Calculated properties

With r2SCAN, we obtain for GaTi₃N₂ (#194) an epitaxial strain on ZnO(0001) at the optimal symmetry-conserving lattice match of 6.5 %, a minimal coincident interface area (MCIA) with ZnO(0001) at 2% tolerance of 145 Å², a lattice mismatch strain with ZnO(0001) for the best simple match that retains symmetry of 7.9 % and a lattice mismatch strain with the ZnO(0001) substrate at the best simple match of 7.9 %.
With r2SCAN, we obtain for Ta₂AlC MAX phase (#194) an epitaxial strain on ZnO(0001) at the optimal symmetry-conserving lattice match of 5.2 %, a minimal coincident interface area (MCIA) with ZnO(0001) at 2% tolerance of 109 Å², a lattice mismatch strain with ZnO(0001) for the best simple match that retains symmetry of 5.2 % and a lattice mismatch strain with the ZnO(0001) substrate at the best simple match of 5.2 %.
Calculations on Ti2CuGa (Fm-3m) with r2SCAN yield an epitaxial strain on ZnO(0001) at the optimal symmetry-conserving lattice match of 14.7 %, a minimal coincident interface area (MCIA) with ZnO(0001) at 2% tolerance of 118 Å² and a lattice mismatch strain with the ZnO(0001) substrate at the best simple match of 19.1 %.
Calculations on Y₃InN (#221) with r2SCAN yield an epitaxial strain on ZnO(0001) at the optimal symmetry-conserving lattice match of 4.9 %, a minimal coincident interface area (MCIA) with ZnO(0001) at 2% tolerance of 118 Å², a lattice mismatch strain with ZnO(0001) for the best simple match that retains symmetry of 4.9 % and a lattice mismatch strain with the ZnO(0001) substrate at the best simple match of 4.9 %.